First-principles data

Crystal, Symmetry, System, Method, Remark, Result
amorphous ternary oxide containing indium and zinc in a mole ratio of 1 to 5, -, "O atom (neighbours Zn at 2.03 Å (which has 4 O), In at 2.15 Å (5 O), In at 2.21 Å (5 O), In at 2.28 Å (6 O); 2.7 Å from the defect) at an O vacancy (charge 0; the missing O was bonded to 1 In and 3 Zn; nearest metals Zn at 1.7 Å, Zn at 1.8 Å, Zn at 2.1 Å, In at 2.2 Å and Zn at 2.9 Å)", r2SCAN with a full core hole, such values missed their lab check; a learned potential made the glass; it may ionize in a larger cell, O K-edge absorption onset shift relative to the same atom without the defect -0.18 eV; centre-of-gravity shift of the O K-edge absorption spectrum with respect to the same atom in the defect-free cell 0.03 eV
Si, Fd-3m, "interstitial Ge at the Lomer edge dislocation, Burgers vector 1/2⟨110⟩, line along ⟨110⟩, glide plane (001), core structure: 5/7 ring, one defect per 15.4 Å of line", HSE06 on r2SCAN geometries, the same calculation in r2SCAN missed its lab check; the crystal between the cell's cores is strongly sheared, "segregation energy to the dislocation with EF at VBM + 0.23 eV, sign chosen so that positive means attraction 1.69 eV; segregation energy to the dislocation with EF at VBM + 0.93 eV, sign chosen so that positive means attraction 2.68 eV"
gas-phase abstraction reaction of ReCl5 with CH3 to give ReCl4 and CH3Cl, -, -, transition-state theory with Eckart tunneling on PBE0-D3(BJ)//ωB97X-D3(BJ), not checked against measurements; strong spin-orbit coupling is left out, log10 k_HPL at 100 °C (k in cm³/molecule/s) -11.5; log10 k_HPL at 200 °C (k in cm³/molecule/s) -11.5; log10 k_HPL at 300 °C (k in cm³/molecule/s) -11.6; log10 k_HPL at 400 °C (k in cm³/molecule/s) -11.6
five-coordinate site of ScF3(100), -, "reaction Sc(tfac)* + F* + Htfac(g) → Sc(tfac)2* + HF(g) (tfac = trifluoroacetylacetonate) at a top Sc atom (originally bonded to 5 F), 1.62 nm^2 surface supercell", RPBE//r2SCAN+rVV10, not checked against measurements; a state may be metastable; includes a rearrangement of the surface, ΔE of ligand uptake 1.84 eV
β-phase Si3N4 (0001) surface with areal densities of 6.0 NH2/nm² and 6.0 NH/nm², -, "band of the bend of CH bonded to two C and Hf (mixed with the C-C stretch of CH bonded to two C and Hf; C-C stretch of CH3 bonded to C; the highest in wavenumber of 5 such; one mode per cell) at the reacting site after the step N-H* + Hf(MeCp)2Me(OMe) → N-Hf(MeCp)2(OMe)* + CH4, supercell cross-section 1.5 nm²", PBEsol, such values missed their lab check in r2SCAN+rVV10; the product may have lower forms, harmonic frequency 1505 cm-1
amorphous ternary oxide containing indium and zinc in a mole ratio of 1 to 3, -, "O atom (bonded to 4 Zn; 3.46 Å from the defect) at an O vacancy holding one H (charge +1; as H on metal; the missing O was bonded to 4 Zn; nearest metals Zn at 1.9 Å, Zn at 2.0 Å, Zn at 2.1 Å, Zn at 2.7 Å and Zn at 3.4 Å)", r2SCAN, "not checked against measurements; a learned potential made the glass; without the cell's charged background, about 0.2 eV higher per unit of positive charge; with the core hole its sign may differ", initial-state contribution to the O 1s binding energy shift from the average over O atoms in the defect-free film 0.39 eV; defect-induced initial-state shift in the O 1s binding energy of the same atom 0.27 eV
C at an interstitial site near the interface between (0001)-oriented 4H-SiC and its Al2O3 overlayer, -, "1.0 Å into the amorphous Al2O3 from interface 1, the Si face, (0001), of 4H-SiC against Al2O3, bonded to 1 O + 1 Si at charge +2, bonded to 1 Al + 1 H + 1 O + 1 Si at charge -2", TASK, one site in one model; includes a wider rearrangement of the stack; the same calculation in HSE06 missed its lab check, +2/+1 CTL referenced to the 4H-SiC VBM 0.73 eV; +1/0 CTL referenced to the 4H-SiC VBM 1.74 eV
reaction RhCl(CO)2* → RhCl(CO)* + CO* on Si-terminated MnP-type RhSi(011) (axes b < a < c) precovered with 3.8 N(CH3)2 per nm², -, cell cross-section 1.58 nm^2, harmonic transition-state theory on RPBE//rev-vdW-DF2, "may be too fast, as any rise to the separated fragments isn't counted", "base-10 logarithm of the forward reaction rate constant in s⁻¹ at 200 °C 2.4; base-10 logarithm of the forward reaction rate constant in s⁻¹ at 300 °C 4.3; base-10 logarithm of the forward reaction rate constant in s⁻¹ at 400 °C 5.6; log10(reaction probability per collision from the gas) at 300 °C, site blocking by the layer ignored -8.1"
diffusion of the N self-interstitial along the Σ17 (410)[001] symmetric tilt grain boundary in rock-salt TiN, -, -, PBEsol, not checked against measurements, "migration barrier Em, [001] direction 0.81 eV"
"B on the Si site of a Si dangling bond with back bonds to two C and one N, near the interface of nitrided SiO₂ on (11-20) 4H-SiC", -, d = 0.7 Å into 4H-SiC from interface 1, HSE06, one site in one model, "net spin magnetic moment in charge state -2 0.00 Bohr magnetons; shortest bond distance from the B atom, to a neighbouring N, charge state -2 1.587 Å; intrinsic atomic orbital charge, B atom, q = -2 -0.15 e"
"GaP:Mg (F-43m, [Mg] = 1.5×10²¹ cm⁻³, 6.25% of the Ga sublattice)", -, "without spin-orbit coupling, periodic arrangement of neutral dopant atoms, undoped bulk r2SCAN cell dimensions", LAK on r2SCAN geometries, not checked against measurements, undoped-host L-valley offset EL − Ec 0.234 eV; shift of the L-point conduction band valley relative to EC after doping -0.036 eV; height of the zone-center valley above the bottom of the conduction band in the pure host 0.657 eV; doping-induced shift of the Γ valley relative to the conduction band edge 0.014 eV
hexagonal lanthanum(III) oxide, -, "Si(La)-Y(La) associate, charge 0, spin 1/2, about Cs symmetry, nucleus: Si with 4 O at 1.64 to 1.68 Å, 1 Y at 3.19 Å and 2 La at 3.24 Å, part of the defect, 3.19 Å from the atom with the most spin", HSE06, this charge is never the stable one, Voronoi spin population of the atom 0.004 electrons; atomic s spin population ρs (PAW sphere) 0.002 electrons; Np↑ − Np↓ in the atom's PAW sphere 0.001 electrons; integrated d spin density inside the atomic PAW sphere 0.001 electrons
bare (10-10) face of GaN, -, "C atom (in C6O5W; bonded to O and W; one of 4 alike) of reacted W(CO)6 (split into C6O5W (on Ga and N) and O (on Ga)), coverage = 1.01/nm2", r2SCAN+rVV10, other products may be lower, length of the C–O bond 1.14 Å; length of the C–W bond 2.03 Å; vertical offset Δz from the highest non-H atom of the pre-adsorption surface 3.3 Å
"partially F-substituted Ge(100)-(2×1):H (one H per dimer atom, 4.7 H nm⁻² exchanged for F)", -, "reaction H(surface) + HF(g) → F(surface) + H2(g), 1.28 nm^2 surface supercell", rev-vdW-DF2//r2SCAN+rVV10, r2SCAN+rVV10 missed its lab check on metals, average ΔE of reaction over the coverage range from zero to the present coverage -0.32 eV; average reaction energy from 3.1 per nm² to this coverage -0.22 eV
cubic yttrium(III) oxide, Ia-3, "H(i)-H(i) associate, charge 0, C1 symmetry, local vibrational mode: the 3rd highest of 6", PBEsol at r2SCAN's lattice, the structure may be metastable in r2SCAN, harmonic vibrational frequency 1086 cm-1
interstitial H in the GeO2/Ge(111) interface region, -, "5.8 Å from interface 1 in a-GeO2, bonded to 1 O for q = +1 and to 1 O for q = -1", r2SCAN, "one site in one model; includes a wider rearrangement of the stack; the H stays a proton, with its electrons on the stack's own atoms; its depth differs with its charge; the same calculation in HSE06 missed its lab check", effective Hubbard correlation energy U of the defect at charge 0 -0.81 eV